Simulation summary

According to r²SCAN, H interstitial near the interface between Al$_2$O$_3$ and In-terminated InP(001) (9.1 Å into the InP from interface 1, the upper cation-terminated (001) face of InP against Al2O3, bonded to 1 P at charge +1, bonded to 1 In at charge -1) (remark: one site in one model; a metastable level in HSE06; its depth differs with its charge; the same calculation in HSE06 missed its lab check) has a defect transition level (0/-1) above E$_V$ of InP of 0.73 eV.

According to LC-ωPBE-D3(BJ)/SMD//B3LYP-D4, the aqueous cleavage of the Si-O bond of Si(OH)2F-OSiH3 (a cluster model of SiO2) by HF2⁻ (6 further explicit waters, etchant at 1 mol/L, an alternative to the lowest path found, associative path) (remark: this method missed its lab check) has a ΔG‡ at 25 °C (maximum rise in G from the reactants or any prior minimum) of 45.7 kJ mol⁻¹.

According to PBE0-D3(BJ)//ωB97X-D3(BJ), gaseous AlMe2(iPr-amd) (name: (N,N'-diisopropylacetamidinato)dimethylaluminium) (remark: not checked against measurements; the ion is at best metastable) has a vertical detachment energy of the anion of 0.54 eV.

According to r²SCAN+rVV10, non-polar orthorhombic HfO$_2$ (space group Pbcn) co-doped with 3.12 cat.% Ba and 3.12 cat.% W (zero external stress, random alloy modelled by one Hf$_{30}$BaWO$_{64}$ SQS) has an effective coordination of Ba atoms of 6.8, a d$_{mean}$(Ba), bond length of 2.537 Å, an effective coordination of Hf atoms of 5.8, a d$_{mean}$(Hf), bond length of 2.082 Å, an effective coordination of W atoms of 5.5 and a d$_{mean}$(W), bond length of 1.913 Å.

According to r²SCAN with semicore states, an In atom (bonded to 6 O at 2.11 to 2.34 Å) in a-InGaZnO (In:Ga:Zn = 5:1:6) (no defects, quench #5) (remark: such values missed their lab check, which had only other elements; a learned potential made the glass) has an indium-115 quadrupolar coupling C_Q of 205 MHz.

At the r²SCAN on r²SCAN+rVV10 geometries level, a C atom (bonded to 2 H, N and C) of intact adsorbed (3-aminopropyl)triethoxysilane on amorphous SiO2 with 4.1 F per nm² (coverage 0.69 per nm²) (remark: one small patch, and a learned potential made the glass; the surface is metastable, as it has a lower form) shows a Bader atomic charge q(C) in the electronic ground state of 0.26 e, a final-state partial charge on C from Bader analysis, including the charge of the core hole of -0.78 e and a ΔN$_{Bader}$ of the adsorbate (core-hole state minus ground state, overestimates charge transfer) of 0.10.

At the LAK on r²SCAN geometries level, an O atom (bonded to 2 In and 1 Zn; 3.76 Å from the defect) at interstitial H (charge -1; as a hydroxyl; nearest metals In at 2.3 Å, Zn at 2.5 Å, In at 2.5 Å, In at 2.7 Å and Zn at 3.0 Å) in a-InGaZnO (In:Ga:Zn = 5:1:3) (remark: such values missed their lab check; a learned potential made the glass; metals trap two of the electrons, and in HSE06 such forms are almost never as stable as charge +1; includes a lasting rearrangement of the glass) shows an oxygen-17 quadrupolar coupling C_Q of 3.83 MHz.

According to ωB97X-D3(BJ), the product complex of the gas-phase ligand exchange MoH2Cp2 + SiCl4 → MoHCp2Cl + SiHCl3 (S = 0) has a distance between the Si and H atoms that become bonded in the reaction of 1.46 Å and a Si-H Mayer bond order (bond formed by the reaction) of 0.94.

According to harmonic transition-state theory on optB88-vdW//rev-vdW-DF2, the fragmentation of surface-bound Al(CH$_3$)$_3$ into Al(CH$_3$)$_2$ and CH$_3$ adsorbates on Al-terminated Al$_3$Ta(110) after preadsorption of 17.9 × 10¹⁴ Ta atoms/cm² (surface cell area 1.4 nm²) (remark: the same calculation in rev-vdW-DF2 missed its lab check on clean surfaces' barriers; an adsorbed state may be short-lived; it may split as it lands; no saddle, as the path falls straight to the products) has a base-10 logarithm of the forward reaction rate constant in s⁻¹ at 200 °C of 10.3, a base-10 logarithm of the forward reaction rate constant in s⁻¹ at 300 °C of 10.8 and a base-10 logarithm of the forward reaction rate constant in s⁻¹ at 400 °C of 11.1.

At the HSE06 ΔSCF on r²SCAN+rVV10 geometries level, a surface Hf atom (bonded to 5 O and N, and to Cl of the adsorbate; 1.3 Å below the adsorbate-free surface's top heavy atom; one of 2 alike) beside intact adsorbed HfCl4 on aminated monoclinic HfO2(001), with 3.8 bridging NH2 and 3.8 bridging OH per nm² (coverage 0.95 per nm²) (remark: its lab check passed, but had no case like this; the surface is metastable, as it has a lower form; less sure for a transition metal in a compound) shows a Hf 4f7/2 core-level shift with respect to the substrate line of -0.24 eV.

According to r²SCAN-D4/SMD//B3LYP-D4 with 12 explicit outer waters, the aqueous-phase reaction [Zr(OH)$_2$(H$_2$O)$_6$]²⁺ + C$_3$H$_6$O$_3$ → [Zr(C$_3$H$_4$O$_3$)(H$_2$O)$_6$]²⁺ + 2 H$_2$O (ligand, in any protonation state: L-lactate) (remark: not checked against measurements, and ωB97M-V/SMD's mean absolute error on binding constants is 2.5 log units) has a base-10 logarithm of the equilibrium constant at 25 °C of 6.8.

According to harmonic transition-state theory on RPBE//rev-vdW-DF2, the dissociation of adsorbed Co(CO)$_4$ into adsorbed Co(CO)$_3$ and CO on mixed Al/Co-terminated CoAl(110) precovered with 14.3 aluminum atoms per nm² (surface cell area 0.91 nm²) (remark: the surface itself rearranges; no saddle was found on the path; may be too fast, as any rise to the separated fragments isn't counted) has a base-10 logarithm of the forward reaction rate constant in s⁻¹ at 200 °C of -2.3, a base-10 logarithm of the forward reaction rate constant in s⁻¹ at 300 °C of 0.1, a base-10 logarithm of the forward reaction rate constant in s⁻¹ at 400 °C of 1.8 and a log10 of the reactive sticking coefficient at 300 °C of -2.6.

At the LDA on r²SCAN+rVV10 geometries level, the Ir(110)/P21/c-ZrO$_2$(001)/Ir(110) heterostructure in short circuit (film of 8 cation layers held to the polar phase's cell, 2-fold axis a along the polar phase's long axis, face-centred cubic Ir in-plane strained to the film, abrupt, single domain) (remark: the same calculation in HSE06 missed its lab check) shows a Schottky barrier for electrons, averaged over the two electrodes of 1.12 eV and a Φ$_{Bp}$ (mean of top and bottom interfaces) of 2.48 eV.

According to optB88-vdW//rev-vdW-DF2, Cu(dmap)2 adsorbed on Al-terminated θ-CuAl2(001) precovered with 2.7 CH3CH(CH2)CH3 per nm² (1.83 nm² cell, dmap: 1-dimethylamino-2-propoxide) (remark: the same calculation in rev-vdW-DF2 missed its lab check on clean surfaces; the surface itself rearranges; the layer rearranges into a higher form than its reference, and a lower one may exist; a bond is so stretched that an adsorbate may be little more than its pieces; the search may have missed a lower arrangement of the layer; the clean surface was searched harder than the layer; it binds differently on the clean surface) has an adsorption energy difference from the bare surface (positive if weaker) of 0.47 eV.

At the HSE06 level, La$_{\mathrm{Zn}}$ in ordered Mg$_{0.5}$Zn$_{0.5}$Se [P$\bar{4}$m2] (ordered alloy, chemical potentials referenced to the elemental phases) (remark: a hybrid suits this metal reservoir poorly; not checked against measurements) shows a formation energy with the Fermi level at midgap of -1.87 eV, a ground-state defect charge for E$_F$ − E$_V$ = E$_g$/2 of 1 e and an E$_{form}$ at the VBM (q = +1) of -3.34 eV.

According to harmonic transition-state theory on RPBE//rev-vdW-DF2, the reaction Al(C2H5)3Cl* + TiCpCl2* → Ti(C2H5)CpCl2* + Al(C2H5)2Cl* on Al-terminated Al3Ti(110) (remark: only an estimate, as no saddle converged) has a log10(k$_f$/s⁻¹) at 200 °C, per site at unit coverages of -6.5, a log10(k$_f$/s⁻¹) at 300 °C, per site at unit coverages of -3.3 and a log10(k$_f$/s⁻¹) at 400 °C, per site at unit coverages of -1.0.

According to rev-vdW-DF2, the reaction Mo((CH3)3CN)2(N(CH3)2)2* → Mo((CH3)3CN)2(N(CH3)2)* + N(CH3)2* on Mo(321) precovered with 3.0 N(CH3)2 per nm² (surface cell area 1.67 nm²) (remark: this method missed its lab check on clean surfaces' barriers; the program warned about an electronic state; an adsorbed state may be short-lived) has a transition-state energy relative to the adsorbed reactant of 1.02 eV.

At the harmonic transition-state theory on r²SCAN+rVV10//rev-vdW-DF2 level, the reaction IrCp(CO)2* → Ir(cyclo[CCHCHCHCH])(CO)2* + H* on Ir(211) precovered with 7.7 NH per nm² (1.82 nm² cell) (remark: the same calculation in rev-vdW-DF2 missed its lab check on clean surfaces' barriers; may be too fast, as any rise to the separated fragments isn't counted) shows a base-10 logarithm of the forward reaction rate constant in s⁻¹ at 200 °C of 7.4, a base-10 logarithm of the forward reaction rate constant in s⁻¹ at 300 °C of 8.3, a base-10 logarithm of the forward reaction rate constant in s⁻¹ at 400 °C of 9.0 and a log₁₀ of the reaction probability per gas-surface collision at 300 °C, without blocking by the layer of 0.0.

According to DD-PBE0 on HSE06 geometries, Sc on Si's site next to a vacancy of C in 4H-SiC [P63mc] (4H polytype, charge -2, spin 1/2, on the hexagonal site of C and the quasi-cubic site of Si, about Cs symmetry, nucleus: Si with 4 C at 1.87 to 1.89 Å, 5.83 Å from the atom with the most spin, mean of 2 alike) has a Voronoi spin population of the atom of 0.003 electrons.

At the DD-r²SCAN level, S$_{\mathrm{Ge}}$-F$_{\mathrm{i}}$ in diamond-cubic germanium [Fd$\bar{3}$m] (spin state with total moment 1 μB for defect charge 0 and 0 μB for defect charge -1) (remark: one charge is never the lowest (negative U); it has rearranged away from the named sites; such values missed their lab check) shows a Franck-Condon photoionization energy for electron release from charge -1 of 0.56 eV and a vertical emission energy for radiative hole capture at charge state -1 of 0.15 eV.

At the HSE06 level, Cl$_{\mathrm{O}}$-Nb$_{\mathrm{Zr}}$ in baddeleyite (zirconia) (charge -1, spin 1/2, on the O site with 3 Zr at a mean 2.09 Å, about C1 symmetry, nucleus: Zr with 6 O at 2.03 to 2.26 Å and 1 Cl at 2.61 Å, 3.62 Å from the atom with the most spin) (remark: not checked against measurements; the sign means little, as η is near 1) shows a ⁹¹Zr nuclear quadrupole coupling constant (NQCC) of -36.3 MHz and a η of 0.94.

According to r²SCAN with HSE06 band edges, Si$_{\mathrm{i}}$ in ordered Ga$_{0.25}$Al$_{0.75}$P [P$\bar{4}$3m] (ordered alloy, under the most favorable growth conditions for the defect, Δμ_Si = 0 eV relative to the elemental phase) (remark: a lower state may be missing; the defect may not keep this charge in a larger cell; not checked against measurements) has an E$_{form}$ at the VBM (q = -2) of 8.89 eV.

At the ωB97M-V//ωB97X-D3(BJ) level, the gas-phase protolysis Sn(CH3)4 + PH3 → Sn(CH3)3(PH2) + CH4 shows a ΔH$_{rxn}$ at 298 K of -55.9 kJ mol⁻¹, a Gibbs free energy change for the reaction at 100 °C and 1 bar of -58.9 kJ mol⁻¹, a Gibbs free energy change for the reaction at 200 °C and 1 bar of -59.5 kJ mol⁻¹, a Gibbs free energy change for the reaction at 300 °C and 1 bar of -60.0 kJ mol⁻¹ and a Gibbs free energy change for the reaction at 400 °C and 1 bar of -60.5 kJ mol⁻¹.

According to PBE0-D3(BJ) on r²SCAN+rVV10 geometries, the reaction Si-C + H2S → Si-SH + H-C of one molecule with one Si-C bond in organosilicate glass (SiCOH) with 25% of its bridges as Si-CH$_2$-Si (Si$_{32}$C$_{16}$O$_{48}$H$_{32}$ model) (one bond chosen as representative, 1.84 Å long, coordination 3 O + 1 C at the attacked Si and 2 H + 2 Si at the leaving C, angles to the bond at that C 110°, 110°, 110°) (remark: the glass is a bond-switching model) has a theoretical E$_g$ (Γ point, unreacted cell without the molecule) of 7.01 eV, a theoretical zone-center band gap of the supercell with the intact molecule next to the reaction site of 6.93 eV, a theoretical zone-center band gap of the transition-state supercell of 4.95 eV and a theoretical band gap E$_g$ of the simulation cell (Γ point, product) of 6.67 eV.